## SrScPt2In [I-4m2], Cd substituting for In, 1 in 5
MACE-MPA-0 (machine-learned potential) results
substitution energy E_sub: 0.34 eV

## β-B₃Si, N_B (site 4 of 4), substituted fraction x = 1/24
PET-OMat-S (machine-learned potential) results
substitution energy E_sub: 1.89 eV

## Ga₆LaY₂ [P3̄1m], Ge_Ga, substituted fraction x = 1/18
PET-MAD-S 1.6 (machine-learned potential) results
substitution energy E_sub: -0.02 eV

## LaNbO4 [I41/a], Rh substituting for Nb, 1 in 8
r²SCAN results
substitution energy E_sub: 9.77 eV

## NbIrCo2 [P4/mmm], Fe substituting for Co, 1 in 16
MACE-MPA-0 (machine-learned potential) results
substitution energy E_sub: 0.21 eV

## MgScSe₂ [P3̄m1], Cl_Se (next to 3 Mg and 3 Sc), substituted fraction x = 1/18
r2SCAN+D3(BJ)-ATM+SOC results
remark: doubtful: it includes the strain energy of another functional's geometry
substitution energy E_sub: 1.04 eV

## AgCu5P [P4/mmm], Te substituting for P, 1 in 4
PBEsol results
substitution energy E_sub: 1.57 eV

## C₃GeSi [Cm], P_C (site 6 of 6), substituted fraction x = 1/18
rSCAN results
remark: doubtful: it includes the strain energy of another functional's geometry
substitution energy E_sub: -0.67 eV

## Hf₂S₃Se₃Sn [P3m1], Al_Sn, substituted fraction x = 1/4
rVV10 results
substitution energy E_sub: -0.83 eV

## SiZr₂ [I4/mcm], Ni_Si, substituted fraction x = 1/8
r²SCAN results
substitution energy E_sub: 2.08 eV

## HfPdGe [P31m], Ga substituting for Ge (next to 6 Hf and 3 Pd), 1 in 9
optPBE-vdW results
remark: doubtful: it includes the strain energy of another functional's geometry
substitution energy E_sub: 0.43 eV

## Ga₆LaSc [P4/mmm], Hg_Ga (next to 8 Ga and 4 La), substituted fraction x = 1/24
HSE06 results
substitution energy E_sub: 0.28 eV

## NdRu₂Si₂ [I4/mmm], La_Nd, substituted fraction x = 1/5
PBEsol results
substitution energy E_sub: -0.07 eV

## Bi₂LaY [R3̄m], P_Bi, substituted fraction x = 1/14
HSE06 results
substitution energy E_sub: -0.73 eV

## GaIn₂P₃ [P2₁], Al_Ga, substituted fraction x = 1/4
r2SCAN+D3(BJ)-ATM results
substitution energy E_sub: -0.48 eV

## damiaoite (In₂Pt), vanadium-on-Pt substitution, substituted fraction x = 1/8
PET-OMat-S (machine-learned potential) results
substitution energy E_sub: 3.01 eV

## C₂GaNiV₄ [P6̄m2], Al_Ga, substituted fraction x = 1/4
PBEsol results
substitution energy E_sub: 0.08 eV

## Hf₃Pd₅ [P4/mmm], Ni_Pd (site 2 of 3), substituted fraction x = 1/20
SevenNet-l3i5 (machine-learned potential) results
substitution energy E_sub: 0.42 eV

## gamma′-Co₃Ta, Si_Co, substituted fraction x = 1/24
optB86b-vdW results
remark: doubtful: it includes the strain energy of another functional's geometry
substitution energy E_sub: -0.78 eV

## Ca2SnO4 [Pbam], V substituting for Sn, 1 in 4
r²SCAN results
substitution energy E_sub: -2.08 eV

## karelianite (O₃V₂), Fe_V, substituted fraction x = 1/16
r²SCAN results
substitution energy E_sub: 2.66 eV

## TaNb2WS8 [Pmm2], Sb substituting for S (next to 1 Nb and 2 Ta), 1 in 16
GAM results
remark: doubtful: it includes the strain energy of another functional's geometry
substitution energy E_sub: 1.56 eV

## ordered GeS₀.₁₂₅Se₀.₃₇₅Te₀.₅ [Pm], As_Te (site 4 of 4), substituted fraction x = 1/8
OFR2 results
remark: doubtful: it includes the strain energy of another functional's geometry
substitution energy E_sub: 0.49 eV

## TiNbV4 [F-43m], W substituting for Nb, 1 in 4
PET-OMat-S (machine-learned potential) results
substitution energy E_sub: -0.20 eV

## AuSb₄Te₇ [P3̄m1], Bi_Sb (site 2 of 2), substituted fraction x = 1/12
r2SCAN+rVV10 results
substitution energy E_sub: -0.31 eV

## C₃Lu₂N₆ [R32], As_N, substituted fraction x = 1/18
PBEsol results
substitution energy E_sub: 2.71 eV

## paraguanajuatite (Bi₂Se₃), Lu_Bi, substituted fraction x = 1/14
r2SCAN+D3(BJ) results
substitution energy E_sub: -4.04 eV

## cubic S₂Ti [Fd3̄m], Ba_Ti, substituted fraction x = 1/16
r²SCAN results
remark: doubtful
substitution energy E_sub: 2.50 eV

## S₈V₅ [C2/m], Cu_V (site 1 of 3), substituted fraction x = 1/10
r²SCAN results
remark: doubtful
substitution energy E_sub: 2.70 eV

## Ta4V9 [R-3m], Cr substituting for V (6-fold site), 1 in 36
SevenNet-0 (machine-learned potential) results
substitution energy E_sub: -0.24 eV

## Al₂CV₃ [P4₁32], Cd_Al, substituted fraction x = 1/8
LDA results
remark: doubtful: it includes the strain energy of another functional's geometry
substitution energy E_sub: 1.18 eV

## InSb-IV [Cmcm], Ir substituting for In (site 1 of 2), 1 in 12
r²SCAN results
remark: doubtful: it includes the strain energy of another functional's geometry
substitution energy E_sub: 0.85 eV